Calculated properties

At the PBE0-D3(BJ) level, gaseous Ta(SiH3)Cl4 shows an interatomic distance between the central tantalum atom and the silicon atom of the ligand of 2.635 Å, a shortest center-to-ligand Ta-Cl distance of 2.257 Å, a maximum centre–ligand Ta–Cl bond distance of 2.295 Å, an IAO atomic charge at the Ta center of 1.14 e and a Q_Bader of the central Ta of 2.15 e.